Calculated properties

[evGW0@r2SCAN] NaNbWO6 (space group P-421m, no. 113), +1% biaxial strain in the (001) plane: theoretical smallest direct gap = 4.178 eV
[SCAN0] CsKNb2O6 (space group Amm2, no. 38), on the lattice of RbKNb2O6: theoretical smallest direct gap = 5.254 eV
[HSE06] SrCa4MgSe6 (space group C2/m, no. 12): theoretical smallest direct gap = 3.586 eV, median energy of the optical transitions = 6.887 eV
[B3LYP] Hg2Zn3S3Te2 (space group R3m, no. 160): theoretical smallest direct gap = 0.912 eV
[GLLB-SC] Mg2Zn4S5Te (space group P3, no. 143): theoretical smallest direct gap = 3.805 eV
[HSE06+D3] C2H10N2OSe3W (space group P21/c, no. 14): theoretical smallest direct gap = 2.901 eV
[HSE06] SnSb2Te4 (space group R-3m, no. 166), +1.5% uniaxial strain along [1-100], other dimensions held: theoretical smallest direct gap = 0.510 eV
[HSE06] SnSb4Se7 (space group P-3m1): theoretical smallest direct gap = 0.289 eV